First-principles data

formula & symmetry & system & theory & remark & result \\
\hline
AlBP2 & Pmn2_1 & (100) face, film 5.2 angstroms in thickness & PBEsol & - & surface energy σ 0.9 J m-2 \\
Ti3MnPd4 & P4/mmm & - & r2SCAN & - & compression modulus 175 GPa \\
MgRuO4 & P2/c & - & BEEF-vdW & - & DOS within ~0.4 eV of EF 0.644 states/eV per atom \\
Ti2Ru4PtAl3 & Cm & Ga-for-Al substitution (Ga_Al) (next to 3 Al, 8 Ru and 3 Ti), on 1 of 9 sublattice sites & r2SCAN & - & lattice constant a 7.418 Å; lattice parameter b 4.282 Å; unit-cell edge length c 9.070 Å; avg. dopant–NN distance (14 neighbors) 2.788 Å; volumetric strain based on volume per atom 0.061 % \\
C15 TiCo2 & Fd-3m & K substituting for Ti, 1 in 8 & r2SCAN & - & energy of substitution 5.4 eV \\
stannite-type Cu2ZnGeS4 & - & Ru-for-Cu substitution (Ru_Cu), on 1 of 8 sublattice sites & PBEsol & doubtful & energy of substitution 2.4 eV \\
Pd3Si & I-4 & - & MACE-MPA-0 (machine-learned potential) & - & C44 40.87 GPa; νH 0.415 \\
Rh2CoSn & I4/mmm & (100) face, film 4.0 angstroms in thickness & PBEsol & - & net magnetic moment μ 0.7 μB per atom \\
Cs2AgCl & Cmcm & - & r2SCAN & - & lattice constant a 5.110 Å; lattice parameter b 28.18 Å; unit-cell edge length c 4.957 Å \\
AuSnSb2 & I-42d & neutral Au on the Sb site (Au_Sb), 32-atom cell, μi = μi(pure element) & LDA & doubtful: it includes the strain energy of another functional's geometry & formation energy E_f 1.4 eV \\
LaB2C2 & P4/mbm & - & PBEsol+D3(BJ) & - & DOS within ~0.4 eV of EF 0.192 states/eV per atom \\
HfV6Ga6 & Immm & neutral Hf on the vanadium site (Hf_V) (site 2 of 2), 26-atom cell, μi = μi(pure element) & MS-B86bl & doubtful: it includes the strain energy of another functional's geometry & formation energy E_f 0.9 eV \\